Simulation summary

HfNa₂O₃ in No. 12, (001) surface / r2SCAN+rVV10 / surface energy 1.21 J m-2
Hg₃Cu₁₄Si₇Se₂₄ in No. 1, (011) surface / r2SCAN (remark: perhaps lowered by a distortion) / surface energy 0.30 J m-2